{"formula": "monoclinic PaRb3Sn2Te6", "sg": "C2/m, No. 12", "xc": "r2SCAN+rVV10", "E_form [eV/atom]": -0.9}
{"formula": "rhombohedral Li3Pu3S8Sn", "sg": "R-3m, No. 166", "xc": "r²SCAN", "E_form [eV/atom]": -1.6}
{"formula": "triclinic Ba4Ca3Sr5", "sg": "P-1, No. 2", "xc": "r²SCAN", "E_form [eV/atom]": 0.0}
{"formula": "orthorhombic CoSiZr", "sg": "Pnma, No. 62", "xc": "r²SCAN", "E_form [eV/atom]": -0.8}